First-principles data

We ran Ziman's formula (on r²SCAN's electron-phonon coupling, with PBEsol's spin-orbit correction) on Ca2Hf2N3 (space group R-3m) (spin-orbit: if heavy) and found that its r2SCAN phonon-limited temperature coefficient of resistivity α at 300 K with any correction for spin-orbit coupling is 0.417 % per K. We ran r2SCAN on MnSc4Zr3N8 (space group R-3m) and found that its V/N is 11.6 Å^3/atom. We ran G₀W₀@r²SCAN, with spin-orbit coupling where it matters, at 300 K on ZnSiAs2 (space group I212121) (start: r²SCAN, carriers: holes) and found that its valence-band density of states mass from G₀W₀ is 0.38 mₑ. When Cd2SiO4 (space group R-3) is calculated with r²SCAN0, the V/N is 15.0 Å^3/atom. When Mo2O (space group I41/amd) is calculated with r2SCAN, the magnetic moment per atom is 0.00 μ_B/atom. We ran PBEsol on Sc2Rh4InAl (space group P4/mmm) and found that its formation energy per atom is -0.96 eV atom⁻¹. When Tl2SrSb4Si4O20 (space group P-31m) (temperature: 300) is calculated with r²SCAN+rVV10, the c-axis lattice thermal conductivity at 300 K from the Boltzmann transport equation with r2SCAN is 0.50 W m⁻¹ K⁻¹. We ran r2SCAN on Mg2InBi2 (space group P-3m1) and found that its V/N is 30.1 Å^3/atom. When Ta4CoGe (space group P4/mcc) is calculated with r²SCAN, intrinsic part, bands filled at 300 K, the r2SCAN spin Hall conductivity with spin polarization parallel to the spin current is 273 ħ/e S/cm and the σSH (r2SCAN) is -782 ħ/e S/cm. We ran r2SCAN on Mn2N (space group P42/mnm) and found that its bulk modulus K is 124 GPa. When In2GaAlP4 (space group I-42m) is calculated with r2SCAN, the shear modulus G is 43 GPa and the Young's modulus E is 108 GPa. We ran r²SCAN+U on NbMoO4 (space group I41md) and found that its calculated Kane energy at the minimum direct band gap is 0.10 eV, its calculated energy of the absorption threshold above the fundamental gap is 0.08 eV, its optical birefringence at 589 nm is 0.707 and its refractive index at 589 nm is 2.90. We ran r²SCAN+rVV10 on Nb2PdTe6 (space group C2/m) and found that its bulk modulus K is 33 GPa. When Ag3CuZnBeSi2Se7S (space group P1) is calculated with r²SCANh, the formation energy per atom is -0.54 eV atom⁻¹. When LiTaIr2 (space group Fm-3m) is calculated with r2SCAN, the theoretical density is 16.62 g/cm^3, the ΔE vs. competing phases is -134 meV/atom, the cohesive energy is 6.62 eV atom⁻¹ and the total density of states (TDOS) at EF is 0.05 per eV per atom. When ScAsTe3 (space group C2/m) is calculated with r²SCAN+rVV10, the formation energy per atom is -0.70 eV atom⁻¹. When Er2HfS5 (space group C2/m) is calculated with r²SCAN+rVV10, the shear modulus G is 28 GPa and the Young's modulus E is 70 GPa. We ran r²SCAN+rVV10 on the Mo2Tc (01-14) surface (space group P-3m1) and found that its surface energy γ is 3.34 J m-2. We ran r2SCAN on BaYbF4 (space group I41/amd) and found that its bulk modulus K is 74 GPa. When the (10-10) surface of wurtzite BeO (space group P63mc) is calculated with r2SCAN, the ionization potential is 7.35 eV. We ran r²SCAN, harmonic on Ti3O3N2 (space group Cmcm) and found that its minimum optical phonon frequency at q = 0 (r2SCAN, imaginary given as negative) is 128 1/cm, its largest vibrational wavenumber at the Brillouin-zone centre (r2SCAN, LO shift omitted) is 742 1/cm, its minimum phonon frequency at zone-boundary points that double the primitive cell (r2SCAN, imaginary shown as negative) is 76 1/cm, its frequency of the most unstable phonon mode from r2SCAN (negative, or 0 if all modes are stable) is 0 1/cm, its upper limit of the r2SCAN phonon spectrum is 839 1/cm and its mean vibrational frequency from the r²SCAN functional is 408 1/cm. When the Hf3TiN4 (100) surface (space group Pm-3m) is calculated with PBEsol, the surface energy γ is 1.63 J m-2. When Sc8ZrN6 (space group R-3) is calculated with r2SCAN, the bulk resistivity at room temperature is 24.2 μΩ cm. When Sr2Y3N4 (space group R-3m) is calculated with PBEsol, the bulk modulus K is 72 GPa. We ran r2SCAN on the Ba3Ga3N5 (10-1) surface (space group P-1) and found that its ionization potential is 2.38 eV. We ran r2SCAN on Sc5B4N3 (space group P-3m1) and found that its shear modulus G is 181 GPa and its Young's modulus E is 418 GPa. When CuTi2O5 (space group C2/c) is calculated with r²SCAN+U, at 300 K with vibrations, the r2SCAN+U volume at 300 K including vibrational effects is 10.73 Å^3/atom. We ran r2SCAN on Li2AsP (space group P21/c) and found that its magnetic moment per atom is 0.00 μ_B/atom. When BeSiSe3 (space group Cmc21) (spin polarization neglected) is calculated with r²SCAN+rVV10, the formation energy per atom is -0.58 eV atom⁻¹. We ran r2SCAN on the (001) surface of LaPtSi2 (space group Cmcm) and found that its workfunction is 3.82 eV. When HfSnO4 (space group Cmmm) is calculated with DD-r²SCANH with spin-orbit coupling, the calculated VBM–CBM gap is 5.21 eV. We ran harmonic phonons (r²SCAN+U, with PBEsol+U's Born charges) on SrAc2MoO6 (space group P21/c) (element: Sr) and found that its lowest optical phonon frequency at Γ from r2SCAN+U (negative if imaginary) is 62 1/cm, its ω_max(Γ) (r2SCAN+U, no LO-TO splitting) is 654 1/cm, its lowest phonon frequency at cell-doubling wave vectors (r2SCAN+U, negative if imaginary) is 26 1/cm, its lowest phonon frequency ω_min in r2SCAN+U (negative if imaginary, otherwise set to 0) is 0 1/cm, its maximum phonon frequency (r2SCAN+U) is 655 1/cm and its average phonon frequency (r2SCAN+U) is 273 1/cm.